Calculated properties

| compound | space group | theory | remark | CBM effective mass [m₀] |
|---|---|---|---|---|
| ZrHgS2 | R-3m | SG4 | doubtful: the gap is so narrow that the bands may be inverted | 0.44 |
| BaCaZnP2 | Cmc2_1 | optB86b-vdW+U | - | 0.32 |